Computed values

formula, symmetry, case, method, net magnetic moment [μB per atom]
MoBiO4, Pnc2, "(010) surface, 5.4 Å film", PBEsol, 0.00
TiAg2Al, "P4/mmm, no. 123", "(110) slab, 8.4 Å thick film", r2SCAN, 0.39
Ta4Co7RuAl4, "P-43m, no. 215", -, r2SCAN, 0.44
GdAl, -, "(110)-oriented film, thickness of about 8 Å, with substitution of the outermost Al by In", PBEsol, 3.78
CoNi, P-6m2, "(11-20) surface, 4.9 Å film", PBEsol, 1.29
SrAgVTe3, P21/m, "(010) surface, 8.4 Å film", HSE06, 0.33
Rh3NiGa2, "P4/mmm, no. 123", "(110) slab, 6.3 Å thick film", r2SCAN, 0.35
La2RuAlO6, "R-3, no. 148", -, r2SCAN, 0.10